DFT results

compound  system  theory  remark  result
(100)-oriented Si slab with a 2×1 reconstruction and every dimer atom singly terminated by Cl  one impact of a neutral 5 eV Cl atom, incident along the normal, aimed at a point 0.1 Å from the highest Si atom, on a line that passes 0.75 Å from Cl 1.9 Å above the top and 0.10 Å from Si at the top, slab at 0 K, depths below the host's highest atom, negative above it  r2SCAN molecular dynamics  one trajectory, not a mean  depth of the projectile (at 1.3 fs) -5.57 Å; depth of the projectile (at 13.1 fs) -4.94 Å; depth of the projectile (at 24.9 fs) -4.31 Å; depth of the projectile (at 37.4 fs) -3.69 Å; depth of the projectile (at 44.2 fs) -3.44 Å; depth of the projectile (at 60 fs) -3.17 Å
W(100) without adsorbates  one impact of a neutral 25 eV He atom, normally incident, aimed 1.08 Å from a top-layer W atom and 1.44 Å from one 1.5 Å deep, substrate temperature 0 K, depths relative to the highest substrate atom, negative above it  r2SCAN molecular dynamics  one trajectory, not a mean  depth of the projectile (at 39.8 fs) -3.15 Å
Pt(111) without adsorbates  one impact of a neutral 14.3 eV Xe atom, incidence angle 45° from the surface normal, impact parameters 0.89 and 1.11 Å to two top-layer Pt atoms, slab at 0 K, depth measured from the topmost host atom, positive inward  r2SCAN molecular dynamics  one trajectory, not a mean  depth of the projectile (at 1.3 fs) -4.33 Å; depth of the projectile (at 16.5 fs) -3.84 Å; depth of the projectile (at 30.6 fs) -3.37 Å; depth of the projectile (at 44.8 fs) -2.91 Å; depth of the projectile (at 59 fs) -2.46 Å; depth of the projectile (at 73.7 fs) -2.02 Å